| crystal | symmetry | method | result | experimental value |
|---|---|---|---|---|
| TaMnSi | P-62m | r2SCAN meta-GGA | density 10.40 g/cm³; energy above competing phases 24 meV/atom; cohesive energy 5.84 eV/atom; states at Fermi level 0.50 per eV per atom | - |
| Zr5N2 | R-3m | r2SCAN meta-GGA | largest atomic moment 0.26 μB; magnetisation 0.11 T; size of the spin polarisation at Fermi level 13 % | - |
| Li4NiAl4Si4 | P-43m | r2SCAN meta-GGA | volume 15.8 Å³ per atom | - |
| Mg2B | P-3m1 | G₀W₀@r2SCAN | lifetime of electrons at 2 eV by G0W0 7.7 fs; inelastic mean free path of electrons at 2 eV by G0W0 8.4 nm; inelastic mean free path of electrons at 5 eV by G0W0 1.9 nm; lifetime of holes at 2 eV by G0W0 6.7 fs; inelastic mean free path of holes at 2 eV by G0W0 6.1 nm | - |
| CdGa4Sb4Se | R3m | AMSET (on HSE06's bands) | mobility of electrons in the photodiode 7299.1 cm²/(V s); mobility of holes in the photodiode 1046.8 cm²/(V s) | - |
| Fe5B6 | Cmmm | r2SCAN+DMFT at 600 K with a fixed double counting, paramagnetic, with an assumed rate for phonons | resistivity at 600 K by DMFT 98 μΩ cm; Seebeck coefficient at 600 K by DMFT 0.6 μV/K | - |
| (110)-oriented CsCuO surface | Cmcm | r2SCAN+U | ionization potential 2.05 eV | - |
| famatinite-type Cu3AsSe4 | - | r2SCAN meta-GGA | shear modulus 26 GPa; Young's modulus 70 GPa | shear modulus = 25.2 GPa (298 K, ultrasound), Young's modulus = 70 GPa (298 K) |